First-principles data

Formula & Symmetry & System & Method & Remark & Result \\
\hline
CoCeGeH & - & slab cut parallel to the (100) plane, about 10 Å thick, with La for the outermost Ce & r2SCAN & - & average DOS within approximately ±0.2 eV of the Fermi level 0.549 states/eV per atom \\
Co2Ge & - & slab cut parallel to the (100) plane, about 7 Å thick, with Ni for the outermost Co & PBEsol & - & average DOS within approximately ±0.2 eV of the Fermi level 1.243 states/eV per atom; near-E_F spin polarization -52.46 %; max. atomic spin moment m_s 1.290 Bohr magnetons \\
Al4Cu & R-3m & - & LDA & - & average DOS within approximately ±0.2 eV of the Fermi level 0.367 states/eV per atom \\
Sc3Ir2Zn & P4/mmm & (101) surface, 6.1 Å film & v2-sregTM & doubtful & average DOS within approximately ±0.2 eV of the Fermi level 1.006 states/eV per atom \\
W4VNb5 & P4/mmm & - & rev-vdW-DF2 & - & average DOS within approximately ±0.2 eV of the Fermi level 0.850 states/eV per atom \\
Ba2Al & P-62m & (10-10) surface, 7.6 Å film & HSE06 & - & average DOS within approximately ±0.2 eV of the Fermi level 1.236 states/eV per atom \\
MnTiBa2Se6 & P-3m1 & (10-10) facet, 18.0 Å film & HSE06 & not the ground state & average DOS within approximately ±0.2 eV of the Fermi level 0.112 states/eV per atom; near-E_F spin polarization 73.35 %; max. atomic spin moment m_s 3.523 Bohr magnetons \\
RhV7 & I4/mmm & - & HSE06 & - & average DOS within approximately ±0.2 eV of the Fermi level 0.651 states/eV per atom \\
Ta2ZrHfSi2 & - & slab cut parallel to the (100) plane, about 8 Å thick, with V for the outermost Ta & HISS & - & average DOS within approximately ±0.2 eV of the Fermi level 0.856 states/eV per atom \\
AlCu3La2 & P63/mmc & (10-10) facet, 4.8 Å film & vdW-DF2 & - & average DOS within approximately ±0.2 eV of the Fermi level 1.156 states/eV per atom \\
MgYNi2Si2 & P-3m1 & (10-10) surface, 17.4 Å film & vdW-DF-cx & - & average DOS within approximately ±0.2 eV of the Fermi level 0.582 states/eV per atom \\
InRh2Ta2 & - & slab cut parallel to the (001) plane, about 8 Å thick (on the ordered crystal's own axes), with Nb for the outermost Ta & rVV10 & - & average DOS within approximately ±0.2 eV of the Fermi level 1.350 states/eV per atom \\